First-principles data

1. triclinic SrMg$_{11}$Ni (space group P-1), neutral vacancy on the Mg sublattice (next to 10 Mg), 26-site supercell, all Δμ = 0 relative to the elemental phases: r²SCAN formation energy 0.78 eV
2. orthorhombic InGa$_{2}$P$_{3}$ (space group Pmn2$_{1}$), neutral In antisite on the Ga site (site 2 of 2), 24-site supercell, all Δμ = 0 relative to the elemental phases: PBEsol+D3(BJ) (remark: doubtful: it includes the strain energy of another functional's geometry) formation energy 0.36 eV
3. trigonal ordered Hg$_{0.25}$Zn$_{0.75}$S$_{0.25}$Te$_{0.75}$ (space group P3m1), neutral Hg antisite on the Zn site (next to 3 S and 1 Te), 32-site supercell, all Δμ = 0 relative to the elemental phases: GGA-PBEsol formation energy 0.51 eV
4. tetragonal Y$_{8}$Ge$_{5}$S (space group I-4), neutral vacancy on the Ge sublattice (site 1 of 2), 28-site supercell, all Δμ = 0 relative to the elemental phases: GGA-PBEsol formation energy 2.96 eV